DFT results

| Crystal | Space group | System | Method | Volume [Å³/atom] |
|---|---|---|---|---|
| Rb3Cl2Br | P-6m2, no. 187 | uniaxial strain ∥ [0001]: -1.2% | MACE-MPA-0 (machine-learned potential) | 38.4 |